Simulation summary

Task: estimate the DFT-r2SCAN result for MgScPdNi [F4̄3m, no. 216].
Answer: bulk modulus K 110 GPa

Task: estimate the DD-PBE0 result for HfZrPtS₆ [Cm, no. 8].
Answer: calculated bandgap energy 1.7 eV